Formula & Space group & Case & Theory & Remark & Result \\
\hline
monoclinic hafnia & No. 14 & P$_{\mathrm{O}}$, on the O site with 4 Hf neighbours at a mean 2.20 Å, net spin 1 μB at charge +4 and 0 μB at charge +3 & HISS & it has rearranged away from the named sites; one charge is never the lowest (negative U); an unsure charge correction; such values missed their lab check & Franck–Condon energy E$_{FC}$ in final charge state +4, from the ground-state geometry of initial charge state +3 1.03 eV; Huang–Rhys factor in charge state +4, starting from the geometry of charge state +3 27; ħω_eff, charge state q = +4, along the +4/+3 configuration coordinate 31 meV; Franck–Condon energy E$_{FC}$ in final charge state +3, from the ground-state geometry of initial charge state +4 1.05 eV; Huang–Rhys factor in charge state +3, starting from the geometry of charge state +4 28; ħω_eff, charge state q = +3, along the +4/+3 configuration coordinate 31 meV \\
clean alpha-phase Al$_{2}$O$_{3}$(0001) substrate after WCl$_{5}$ adsorption & - & coverage 0.73 per nm², intact & HSE06-D3//r2SCAN+rVV10 & not checked against measurements; at best metastable, as a reacted form is lower in r2SCAN+rVV10; a bond of the surface opens & ΔE$_{ads}$ (negative means binding) -3.29 eV \\
β-Si$_{3}$N$_{4}$(0001) surface terminated with 6.0 OH nm⁻² and 6.0 NH nm⁻² & - & HfCl4 adsorbed, 1.50 nm² cell & ωB97M-V//r2SCAN+rVV10 & not checked against measurements; includes a surface proton's move; the slab has a lower form & adsorption energy for molecular (undissociated) adsorption, negative if favourable -1.65 eV \\
Ga on the Zr sublattice at the 180° domain boundary on (010) in polar orthorhombic ZrO$_{2}$ (Pca2_1, No. 29) & - & with the tetragonal pattern reversed and the polar layers in register, which is locally Pbca, charge -1, defect at (0, 0, 0) of the non-polar parent's cell, one defect per 54 Å² of wall, wall moving with oxygen crossing the cation plane & r2SCAN+rVV10 & not checked against measurements & domain-wall propagation barrier in the absence of the defect, at equal wall area 0.656 eV \\
Ta2N & P-31m & Ni migration by the vacancy mechanism, on Ta's site, paired with a vacancy of Ta & optB86b-vdW on r2SCAN geometries & the same calculation in r2SCAN missed its lab check & activation energy of diffusion at a fixed vacancy concentration 2.82 eV \\
gas-phase dissociative ionization e⁻ + MoCp(allyl)(CO) → MoCp(CO)⁺ + allyl + 2 e⁻ & - & - & PBE0-D3(BJ)//ωB97X-D3(BJ) & not checked against measurements; a ground state's spin is unsure & thermodynamic threshold energy at 0 K 9.72 eV \\
monoclinic P21/c HfO$_{2}$ co-doped with Al (12.5%) and Ta (12.5%) on the cation sublattice & - & stress-free, one quasi-random Hf24Al4Ta4O64 cell & DFT (PBEsol) & - & mean strain-clamped static permittivity, electronic plus ionic 19.4; ε$_{min}$^S (static, smallest principal value) 16.1; middle principal static relative permittivity at fixed strain 20.1; largest principal static dielectric constant at fixed strain 21.8 \\
single gas-phase pair of neutral Rb and Te atoms & - & lowest electronic state found, relative to the separate atoms & scalar-relativistic ωB97M-V & not checked against measurements & interaction energy at a separation of 2.2 Å 2.141 eV; interaction energy at a separation of 2.4 Å -0.076 eV; interaction energy at a separation of 2.6 Å -1.252 eV \\
pristine Rh(111) surface & - & reaction SiH2Cl2 → SiH2Cl* + Cl* (dissociative adsorption), 0.99 nm² cell & r2SCAN+rVV10 & not checked against measurements; other bonds change too; r2SCAN+rVV10's magnetism here may be an artefact & reaction energy relative to the separated reactants -3.16 eV \\
activated complex through which WOF$_{4}$ and Zn(C$_{2}$H$_{5}$)$_{2}$ exchange ligands in the gas phase to form WO(C$_{2}$H$_{5}$)F$_{3}$ and Zn(C$_{2}$H$_{5}$)F & - & singlet path & ωB97X-V & - & forming Zn–F bond length 2.02 Å; MBO(Zn···F) for the bond being formed 0.31 \\
wurtzite AlN with Ca on 16.7% of the cation sites and Zr on 16.7% of the cation sites & - & (0001) film at +2% biaxial strain, one quasi-random Al32Ca8Zr8N48 cell & r2SCAN+rVV10 & - & density ρ 3.610 g/cc; effective frequency of polar phonons polarized perpendicular to c 535 cm⁻¹; ω$_{eff}$,∥ of the polar phonons (∥ c) 446 cm⁻¹ \\
zinc-blende SiGe & No. 216 & Ir$_{\mathrm{Si}}$, an ordered alloy, in its lowest form at each charge & HSE06 hybrid DFT & not checked against measurements & lowest principal value of the force dipole tensor at defect charge q = 0 (positive when it dilates the crystal) -3.1 eV; middle principal value of the elastic dipole tensor P$_{ij}$ at q = 0 (positive = expands the crystal) -2.5 eV; elastic dipole tensor, max. principal value (q = 0, > 0 for expansion) 4.9 eV \\
the aqueous oxidation of the Ge-Si bond of GeH(SiH3)(OH)-SiH3 (a cluster model of SiGe) by H2O2 & - & 3 further explicit waters, etchant at 1 mol/L, multistep oxidation & ωB97M-V/SMD//B3LYP-D4 & this method missed its lab check & G$_{rel}$ of the product complex (25 °C, reference: infinitely separated reactants) -430.2 kJ mol⁻¹ \\
interstitial H near the interface of nitrided SiO2 on 4H-SiC(11-20) & - & 3.8 Å into the 4H-SiC from interface 2, bonded to 1 C + 1 Si at charge +1, bonded to 3 Si at charge -1 & HSE06 hybrid DFT & one site in one model; a metastable level; this method missed its lab check; includes rebonding & E$_{opt}$(0 → +1) above E$_{V}$ of 4H-SiC -0.25 eV; Franck-Condon relaxation energy in charge state +1 after the vertical transition from 0 2.70 eV; configuration-coordinate difference ΔQ between the +1 and 0 charge states 2.2 amu^½ Å \\
a-In-Zn-O (cation ratio In:Zn = 1:1) & - & In atom (bonded to 6 O; 3.39 Å from the defect) at an O vacancy holding two H (charge 0; as two H on metals; the missing O was bonded to 4 In; nearest metals In at 2.1 Å, In at 2.1 Å, In at 2.3 Å, In at 2.5 Å and In at 3.5 Å) & r2SCAN meta-GGA & such values missed their lab check, which had only other elements; a learned potential made the glass; includes a lasting rearrangement of the glass & ¹¹⁵In quadrupole coupling C_Q (eQV_zz/h) -260 MHz; quadrupole asymmetry parameter η 0.47 \\
CF$_{3}$CFC(O)CF(CF$_{3}$)$_{2}$ + F⁺ + 2e⁻ channel in the electron ionization of gas-phase C$_{6}$F$_{12}$O & - & parent molecule: perfluoro(2-methyl-3-pentanone) & ωB97M-V//ωB97X-D3(BJ) & - & thermodynamic threshold energy at 0 K 21.96 eV \\